Crystal  Symmetry  Functional  Remark  Result
CsGeI2Br  C2, no. 5  PET-OMat-S (machine-learned potential)  -  E_f -1.00 eV atom⁻¹
cobalt monoaluminide  R-3m, no. 166  DFT (PBEsol)  -  net magnetization 0.31 μB per atom
Sn3S5Se  P3m1  PBE0@PBE  -  computed lowest direct bandgap 2.627 eV
ZnSnO2  Pmm2, no. 25  PBE+D3(BJ)+U  doubtful  hole effective mass m_h* harmonically averaged over directions 1.422 m0